Calculated properties

Q: What does r2SCAN ΔSCF on r2SCAN+rVV10 geometries give for a Si atom (bonded to 2 H and 2 N, and to O of the surface) of intact adsorbed SiH2(NHtBu)2 on bare (-111) surface of monoclinic HfO2 (adsorbed at an areal density of 0.76/nm²) (remark: its lab check passed, but had no case like this; at best metastable, as a reacted form is lower)?
A: The Si 2p3/2 binding energy (referenced to the vacuum level of the adsorbate-free surface, calibrated to one measured line) is 106.81 eV.

Task: estimate the r2SCAN+rVV10 result for the reaction O-ZnMe* + H2O → O-Zn(OH)* + CH4 (co-reactant's ligand exchange; following O-H* + ZnMe2 → O-ZnMe* + CH4; the grafted Zn is bonded to one O and one OH of the surface) on OH-covered bixbyite In2O3(111), bridging OH site density 3.4 per nm² (1.78 nm² surface cell) (remark: not checked against measurements).
Answer: pre-reaction adsorption energy, negative when bound -1.12 eV, reaction energy ΔE, separated reactants → separated products -0.48 eV, E_rxn at the most stable site found (separated products vs. separated reactants) -0.68 eV, reaction energy to the adsorbed product state, referenced to the separated reactants, before desorption -0.81 eV and desorption energy of the gas-phase product 0.33 eV

Q: What does rev-vdW-DF2 give for the reaction CH2CHCH(CH2)O* + O* → CH2CCH(CH2)O* + OH* on Ir(100) (remark: not checked against measurements)?
A: The ΔE_rxn (species adsorbed separately) is -0.11 eV.

Q: What does r2SCAN+rVV10//rev-vdW-DF2 give for the reaction 19 HfSi(s) + HfCp2Cl2(g) → 19/2 HfSi2(s) + 10 HfC(s) + 1/2 HfCl4(g) + 5 H2(g) (remark: this method missed its lab check, putting depositions too far uphill)?
A: The reaction energy (electronic) is -4.81 eV, the Gibbs free energy change at 200 °C for gaseous reactants and products each at 1 bar is -8.77 eV, the Gibbs free energy change at 300 °C for gaseous reactants and products each at 1 bar is -9.28 eV and the Gibbs free energy change at 400 °C for gaseous reactants and products each at 1 bar is -9.82 eV.

Q: What does HSE give for an Ir-for-Nb substitution in ferroelectric lithium niobate in R3c (μ_i = μ_i(pure element) for every species) (remark: a hybrid suits this metal reservoir poorly; not checked against measurements)?
A: The defect formation energy ΔH_D,q (q = 0, E_F = E_V) is 8.45 eV, the defect formation energy ΔH_D,q (q = -1, E_F = E_V) is 11.10 eV and the defect formation energy ΔH_D,q (q = -2, E_F = E_V) is 14.12 eV.

Q: What does harmonic transition-state theory on RPBE//rev-vdW-DF2 give for the reaction N2O* → N2* + O* on Rh(111) precovered with 1.9 acac per nm² (1.57 nm² cell, acac: acetylacetonate) (remark: the reactant is unbound in this method, so this means little)?
A: The log10 of the forward rate constant in s⁻¹ at 200 °C is 12.3, the log10 of the forward rate constant in s⁻¹ at 300 °C is 12.5 and the log10 of the forward rate constant in s⁻¹ at 400 °C is 12.6.

Task: estimate the ωB97M-V//r2SCAN+rVV10 result for InMe3 adsorbed on AlN(0001), with three F for every four top Al atoms (coverage 1.00 per nm², reacted: split into InC2H6 (on Al and F) and CH3 (on Al), 1 In-C bond opened) (remark: not checked against measurements; the slab has an unscreened polarization field; other products may be lower).
Answer: reactive adsorption energy from the gas (negative if exothermic) -3.20 eV

Task: estimate the r²SCAN result for polar orthorhombic (Pca21) ZrO2 with Al on 12.5% of the cation sites and compensating vacancies on 3.12% of the O sites, with the dopants filling adjacent cation planes in turn, normal to the polar phase's c axis (stress-free, Zr28Al4O62 cell, lowest unconstrained path found for polarization reversal in 32 formula units) (remark: not checked against measurements; the polar phase is strongly distorted).
Answer: ΔE_sw (switching barrier) 69.8 meV per formula unit